First-principles data

D0a Cu3Al (100) surface, 6.4-Å-thick slab / PBEsol+D3(BJ) / mean density of states in a window of roughly ±0.2 eV centred on E_F: 0.429 states/eV per atom
Ti2GaAl (110) surface [Pmmm, #47], 6.9-Å-thick slab / DFT (PBE) / mean density of states in a window of roughly ±0.2 eV centred on E_F: 1.146 states/eV per atom
Hf4Al2CN (11-20) surface [P-3m1, #164], 6.4-Å-thick slab / DFT (PBEsol) / mean density of states in a window of roughly ±0.2 eV centred on E_F: 0.575 states/eV per atom
Hf2TiC3 [I4/mmm, #139] / DFT (PBEsol) / mean density of states in a window of roughly ±0.2 eV centred on E_F: 0.139 states/eV per atom
titanium monoselenide (10-10) surface [P63/mmc, #194], 11.6-Å-thick slab / DFT (PBE) / mean density of states in a window of roughly ±0.2 eV centred on E_F: 0.924 states/eV per atom
1T-chromium ditelluride [P-3m1, #164], 2D sheet, 4 ML / DFT-LDA / mean density of states in a window of roughly ±0.2 eV centred on E_F: 0.597 states/eV per atom / spin polarization near the Fermi level: 57.90 % / maximum site-projected spin moment: 2.571 μB
WIr, thin film exposing the (100) face, film thickness ~11 Å / DFT-LDA / mean density of states in a window of roughly ±0.2 eV centred on E_F: 0.720 states/eV per atom
CsCl-type iron monoaluminide (110) surface, 8.1-Å-thick slab / DFT (PBE) / mean density of states in a window of roughly ±0.2 eV centred on E_F: 0.928 states/eV per atom / spin polarization near the Fermi level: -57.00 % / maximum site-projected spin moment: 2.060 μB
TiNbO4 [I-4m2] / DFT (PBE) / mean density of states in a window of roughly ±0.2 eV centred on E_F: 0.593 states/eV per atom / spin polarization near the Fermi level: 72.18 % / maximum site-projected spin moment: 0.452 μB
HfNbN2 (010) surface [C2/m, #12], 7.7-Å-thick slab / DFT (PBE) / mean density of states in a window of roughly ±0.2 eV centred on E_F: 0.607 states/eV per atom
Th2Ga (101) surface [I4/mcm, #140], 9.1-Å-thick slab / DFT (r2SCAN) / mean density of states in a window of roughly ±0.2 eV centred on E_F: 1.061 states/eV per atom
Sc2PtZn, thin film exposing the (110) face, film thickness ~9 Å / PW91 / mean density of states in a window of roughly ±0.2 eV centred on E_F: 0.772 states/eV per atom